Computed values

CsLuSe2 in P-3m1 | DFT-PBEsol (remark: without LO-TO splitting) | top zone-centre optical mode 171 cm^-1
AgCu in #191 | DFT-HSE06 | formation energy per atom 0.23 eV/atom
Ca3PF3 in #11 | SevenNet-0 (machine-learned potential) (remark: without LO-TO splitting) | top zone-centre optical mode 443 cm^-1
PdCu3 in Cmcm | DFT-r2SCAN | density of states within about 0.2 eV of the Fermi energy 0.310 states/eV per atom
TaTi2Si6 in #21 | DFT-r2SCAN | density of states within about 0.2 eV of the Fermi energy 0.277 states/eV per atom
MnFe2Si in Fm-3m, +3.6% shear strain between [110] and [001] | DFT-PBEsol | lowest Γ-point phonon frequency excluding acoustic modes (imaginary reported as negative) 242.8 cm^-1
Al3Ga2InSb6 in #156 | DFT-HSE06 | electron effective mass 0.08 mₑ
ordered BaTeSe0.5S0.5 in #1, +1.2% isotropic strain within the (001) plane | vdW-DF-cx | calculated band gap 0.69 eV
CdSbSe3 in #148 | HSE06+D3(BJ) | lowest Γ-point phonon frequency excluding acoustic modes (imaginary reported as negative) 25.03 cm^-1
Sc3S2 in #166, uniaxial [0001] strain of +2.4%, laterally clamped | DFT-r2SCAN | density of states within about 0.2 eV of the Fermi energy 0.864 states/eV per atom | free-carrier plasma energy averaged over all directions 2.353 eV | in-plane Drude plasma frequency 2.188 eV | Drude plasma frequency for light polarized along c 2.654 eV | orientationally averaged ρλ figure of merit 21.95 10⁻¹⁶ Ω m² | ρλ perpendicular to the c-axis 24.04 10⁻¹⁶ Ω m²
Cu2SiS2Te in #44, under 12 GPa | DFT (LDA) | atomic volume 17.2 Å³ per atom
Y2AgAsTe2 in #119, constrained to the AgIn2AsTe2 lattice | DFT-r2SCAN | average nearest-neighbor distance 2.703 Å | average Y-site bond length (4 nearest neighbors) 2.786 Å